Calculated properties

m-ZrO$_2$(-111) hydroxylated with 4.5 bridging OH nm⁻², reaction O-H* + Ru(tmm)(CO)3 → O-Ru(CO)3(tmm·H)* (Ru(tmm)(CO)3 = tricarbonyl(trimethylenemethane)ruthenium) at a full inhibitor layer of aniline (bound by aniline + OH* → C6H6N* + H2O; 2.3 per nm²), 1.33 nm² cell, gas at 10 Pa by transition-state theory on r2SCAN+rVV10 (remark: not checked against measurements; from a constrained structure, not a true saddle; the true top may be higher; with estimated vibrations) -> log10 of the prefactor of the reaction from the adsorbed state in s⁻¹ at 250 °C 13.1, log10 of the first-order rate constant for reaction of the adsorbed species, in s⁻¹, at 250 °C -4.7